First-principles data

ScPt2Ga2 in P21/m
functional: r²SCAN
Pt–Ga nearest-neighbor distance: 2.46 angstrom
Sc–Pt nearest-neighbor distance: 2.82 angstrom

CaMgAu2 in P4/mmm
functional: r²SCAN
Mg–Au nearest-neighbor distance: 2.86 angstrom
Ca–Au nearest-neighbor distance: 3.13 angstrom

monoclinic AgBa3Si2O8 in C2/m, No. 12
functional: r²SCAN
remark: elastically unstable
single-crystal elastic constant C11: 154 GPa
single-crystal elastic constant C12: 57.4 GPa
single-crystal elastic constant C13: 52.1 GPa
single-crystal elastic constant C22: 129 GPa
single-crystal elastic constant C23: 42.6 GPa
single-crystal elastic constant C33: 187 GPa

hexagonal SnHf4C2P in P-6m2, No. 187
functional: r²SCAN
bare conduction-electron plasma energy Ep: 3.29 eV
minimum unscreened plasma energy over polarizations: 1.77 eV
lowest bulk plasmon energy: 19.22 eV
localised surface plasmon Q factor (−ε1/ε2) for 633 nm light: 0.04
opaque-surface solar absorptance α_sol: 47 %
visible light transmittance of a 10 nm film: 25 %